the reaction HCHO* → CH2* + O* on Al/Co-terminated CoAl(110) by RPBE//rev-vdW-DF2 -> activation energy (E_a) relative to the adsorbed reactant state 0.63 eV, apparent activation barrier, referenced to the gas-phase reactant -0.26 eV
the reaction CH3C(O)CHCHCHCH* + O* → CH3C(O)CHCCHCH* + OH* on Ir(111) by r²SCAN+rVV10//rev-vdW-DF2 (remark: not checked against measurements) -> reaction energy at infinite separation of the adsorbed species -0.13 eV
amorphous InGaZnO4 (cooled at 270 K/ps), O atom (bonded to 2 In and 1 Ga; 3.75 Å from the defect) at interstitial H (charge +1; as a hydroxyl; nearest metals Zn at 2.4 Å, Zn at 2.5 Å, Zn at 2.6 Å, Ga at 2.6 Å and In at 2.6 Å) by r2SCAN (remark: such values missed their lab check; a learned potential made the glass) -> ¹⁷O NMR quadrupolar coupling parameter C_Q 3.18 MHz, electric field gradient asymmetry parameter 0.47
H at the grain boundary of a Σ3 (112)[1-10] symmetric tilt bicrystal of fcc Cu, 1.6 solute atoms per nm² by RPBE (remark: the same calculation in r2SCAN missed its lab check) -> segregation energy at the most favorable segregation site, referenced to the lowest-energy bulk Cu site (negative means segregation is favorable) -0.05 eV
amorphous indium gallium zinc oxide with an atomic ratio of In:Ga:Zn = 4:2:3, In atom (neighbours O at 2.05, 2.09, 2.12, 2.21 and 2.36 Å; nearest metal Ga at 3.34 Å; 2.26 Å from the defect) at an O vacancy (charge +1; the missing O was bonded to 3 In; nearest metals In at 1.9 Å, In at 2.2 Å, In at 2.3 Å, Ga at 3.0 Å and Zn at 3.1 Å) by LAK on r²SCAN geometries (remark: not checked against measurements; a learned potential made the glass; it may ionize in a larger cell; the isotropic part lacks core polarization; this form is never the stable one in HSE06) -> A_iso(¹¹⁵In) 245 MHz, ¹¹⁵In hyperfine coupling tensor principal component (smallest in magnitude) 229 MHz, principal ¹¹⁵In hyperfine coupling constant of intermediate magnitude 232 MHz, largest-magnitude principal value of the ¹¹⁵In hyperfine tensor 275 MHz
pair of neutral Li and Sc atoms in vacuum, lowest electronic state found, relative to the separate atoms by scalar-relativistic ωB97M-V (remark: not checked against measurements) -> interaction energy at a separation of 1.3 Å 6.286 eV, interaction energy at a separation of 1.4 Å 4.417 eV, interaction energy at a separation of 1.5 Å 3.202 eV, interaction energy at a separation of 1.6 Å 2.370 eV, interaction energy at a separation of 1.8 Å 1.293 eV, interaction energy at a separation of 2 Å 0.621 eV
clean, atomically flat fcc Rh(211), primitive surface cell by r2SCAN -> Δd_12 -8.1 %
short-circuited WN(0001)/ZrO2(111)/WN(0001) capacitor with a polar Pca2_1 film and N-terminated electrodes, 6 cation planes thick, NiAs-type WN strained to fit the film, abrupt single-domain model, polarization counted from cubic fluorite by RPBE on r²SCAN+rVV10 geometries (remark: the same calculation in HSE06 missed its lab check; an electrode reconstructed) -> conduction-band offset from the electrode Fermi level (P away from the interface) 3.23 eV, n-type Schottky barrier with polarisation pointing towards the interface 2.39 eV, hole barrier height for polarization directed away from the interface 0.60 eV, E_F − E_V at the interface that the polarisation points towards 1.44 eV
TiF4* + AlH2* ⟶ AlH2F* + TiF3* step at the Al-terminated γ-TiAl (110) slab by optB88-vdW//rev-vdW-DF2 (remark: this method puts whole depositions too far uphill; a bond is so stretched that an adsorbate may be little more than its pieces) -> reaction energy at infinite separation of the adsorbed species 0.42 eV
N1 Zr1 (Fm-3m), randomly distributed substitutional O on N sites, 5.8 per 100 lattice sites, or 12% of the N sites by PBEsol -> r.m.s. atomic displacement √⟨u²⟩ relative to the lattice sites 0.04 Å, largest principal strain against the perfect crystal at equal volume (in any cell, uncertain by up to 2 points) 0.2 %
R3m InGaZnO4 with 25% of the In atoms replaced by W (3.1×10²¹ cm⁻³), crystal with Ga and Zn in separate layers, periodic array of neutral dopants, at the undoped r2SCAN lattice, no spin-orbit coupling by LAK on r²SCAN geometries (remark: not checked against measurements; one dopant per cell can't show mixed charge states; dopant states pin the Fermi level, so the carrier count is an estimate) -> free electrons per dopant 0.13
amorphous gallium-zinc oxide (1:1 Ga:Zn), O atom (bonded to 2 Ga and 1 Zn; 3.24 Å from the defect) at an O vacancy (charge +2; the missing O was bonded to 2 Ga and 1 Zn; nearest metals Zn at 2.7 Å, Ga at 2.7 Å, Ga at 3.1 Å, Zn at 3.7 Å and Ga at 3.8 Å) by r2SCAN (remark: such values missed their lab check; a learned potential made the glass) -> ¹⁷O NMR quadrupolar coupling parameter C_Q 6.82 MHz, electric field gradient asymmetry parameter 0.43
C1 W1 (P-6m2), free-standing wire, 1.09 nm across and running along [2-1-10],, 26 atoms per repeat, as W13C13, 300 K, current along the wire by PBEsol on rescaled r²SCAN geometries (remark: not checked against measurements; functionals differ widely on its moments; its moments gain little, and may vanish with more k-points) -> conductance in the ballistic limit 7.91 G₀, conductance per unit cross-section in the ballistic limit 0.664 ×10¹⁵ S/m², Sharvin conductance per unit area relative to the bulk value 2.19, electrical conductivity normalized to the bulk value for the same constant relaxation time 1.78, ratio of majority-spin to total ballistic conductance 50 %
scission of surface-bound CHC(O)CHCCHC into surface-bound CCHCCHCO and CH on Ru(0001) by RPBE//rev-vdW-DF2 (remark: not checked against measurements) -> reaction energy at infinite separation of the adsorbed species -0.80 eV
clean Si-Co-Si trilayer-terminated CoSi2(111), surface Co atom (bonded to 7 Si, and to Zr of the adsorbate; 0.4 Å below the adsorbate-free surface's top heavy atom) beside intact adsorbed ZrCl4, coverage 0.91 per nm² by RPBE ΔSCF on r²SCAN+rVV10 geometries (remark: its lab check passed, but had no case like this; its calibration, in a metal, may not carry over; at best metastable, as a reacted form is lower) -> binding energy of the Co 2p3/2 photoemission line (zero at the Fermi level, calibrated using one measured line) 778.74 eV
amorphous indium gallium zinc oxide with an atomic ratio of In:Ga:Zn = 3:1:2, In atom (bonded to 5 O; to 6 O without the defect; 2.48 Å from the defect) at an O vacancy (charge +2; the missing O was bonded to 3 In and 1 Zn; nearest metals In at 2.4 Å, In at 2.5 Å, In at 2.6 Å, Zn at 2.8 Å and In at 3.5 Å) by HSE06 on r²SCAN geometries (remark: such values missed their lab check, which had only other elements; a learned potential made the glass) -> ¹¹⁵In quadrupole coupling C_Q (eQV_zz/h) -140 MHz